- YPO (Pnma): DFT (r2SCAN) electron occupation of the 4d subshell per yttrium atom 1.5, Y 4d-band center vs. E_F (occupied states) -4.42 eV, electron occupation of the 3p subshell per phosphorus atom 3.3, P 3p-band center vs. E_F (occupied states) -4.23 eV, electron occupation of the 2p subshell per oxygen atom 4.9, O 2p-band center vs. E_F (occupied states) -4.75 eV
- IrIn6 (P4/mmm, tetragonal): DFT (r2SCAN) E_f -0.08 eV per atom
- V2GaN (R3m, rhombohedral): DFT (r2SCAN) N quadrupolar coupling magnitude 0.101 MHz, highest pure quadrupole resonance frequency of nitrogen 0.077 MHz
- Rb2Ho2PaSe6 (C2/m, monoclinic): r2SCAN+rVV10 shifted to the HSE06 gap (remark: 4f levels left out) computed blueshift of the absorption onset from the bandgap 0.03 eV, energy at which direct absorption first reaches 10 per micrometre 4.34 eV, α_dir(589 nm) 0.00 per μm, limiting efficiency of a 0.5-micrometre-thick solar cell based on the direct absorption spectrum 13.8 %
- NaAg2SbS4 (I-42m, tetragonal): r2SCAN+rVV10 zz component of the Na electric-field-gradient tensor in its principal axis system 1.04 ×10²¹ V/m², η_Q(Na) 0.00, Na quadrupolar coupling magnitude 2.62 MHz, highest pure quadrupole resonance frequency of sodium 1.31 MHz, zz component of the Ag electric-field-gradient tensor in its principal axis system 2.70 ×10²¹ V/m², η_Q(Ag) 0.00
- LuVO4 (P4/nbm, tetragonal): DFT (r2SCAN) K/G 2.80, longitudinal acoustic velocity 5.81 km s⁻¹, transverse wave speed c_T 2.86 km s⁻¹, average acoustic velocity 3.21 km s⁻¹, T_Debye 427 K, lower limit of lattice thermal conductivity 1.3 W/mK
- Nb3Cu2 (I4/mmm): DFT (r2SCAN) elastic stiffness constant C11 240 GPa, elastic stiffness constant C12 148 GPa, elastic stiffness constant C13 121 GPa, elastic stiffness constant C33 289 GPa, elastic stiffness constant C44 54.0 GPa, elastic stiffness constant C66 70.7 GPa
- Y4SiTe3 (Cmmm, orthorhombic): r2SCAN+rVV10 incompressibility 66 GPa
- LaY4 (I4/m, tetragonal): DFT (r2SCAN) color coordinate L* 80, CIELAB a* -2, CIELAB yellow-blue coordinate b* 3, C* value in CIELAB color space 3
- NiAlS2 (I212121, orthorhombic): hybrid DFT (HSE06) computed lowest direct bandgap 2.05 eV
- Ca2TiTaO6 (C2/m, monoclinic): r2SCAN+U maximum local spin magnetic moment μ_spin within a sphere 0.65 Bohr magnetons
- ScNi2Ge (P63/mmc): DFT (r2SCAN) C_abs/V of a small sphere in water (400–700 nm) 18 μm²/μm³, C_abs/V of a small sphere in water (700–1350 nm) 6.6 μm²/μm³
- PdIrO4 (P2/m): DFT (r2SCAN) maximum local spin magnetic moment μ_spin within a sphere 0.42 Bohr magnetons
- ZrNbMo14 (Cmmm): DFT (r2SCAN) electron occupation of the 4d subshell per zirconium atom 3.1, Zr 4d-band center vs. E_F (occupied states) -2.28 eV, electron occupation of the 4d subshell per niobium atom 4.1, Nb 4d-band center vs. E_F (occupied states) -2.43 eV, electron occupation of the 4d subshell per molybdenum atom 5.2, Mo 4d-band center vs. E_F (occupied states) -2.71 eV
- Mg2Pd2Bi (P4/mbm, tetragonal): DFT (r2SCAN) electron occupation of the 4d subshell per palladium atom 9.6, Pd 4d-band center vs. E_F (occupied states) -3.04 eV, electron occupation of the 6s subshell per bismuth atom 1.9, Bi 6s-band center vs. E_F (occupied states) -11.13 eV, electron occupation of the 6p subshell per bismuth atom 3.7, Bi 6p-band center vs. E_F (occupied states) -3.35 eV
- DyMg2Cu9 (P63/mmc, hexagonal): DFT (r2SCAN) interband contribution to ε_2 at 0.5 eV 164, interband contribution to ε_2 at 0.75 eV 79, interband contribution to ε_2 at 1 eV 41, interband contribution to ε_2 at 1.25 eV 23, interband contribution to ε_2 at 1.5 eV 12, interband contribution to ε_2 at 2 eV 8.1